First-principles data

Mn$_2$CoAl$_3$ [No. 12]
functional: DFT-r2SCAN
formation energy: -0.33 eV/atom

Ni$_5$Zn [No. 193]
functional: DFT-r2SCAN
bulk modulus: 196 GPa

Y$_8$MnFe$_3$Sc$_3$AlO$_{24}$ [No. 9]
functional: DFT-r2SCAN
density: 5.35 g/cm³
energy above competing phases: 30 meV/atom
cohesive energy: 6.66 eV/atom

Cs$_3$SiTe$_3$ [No. 12]
functional: DFT-r2SCAN
bulk modulus: 13 GPa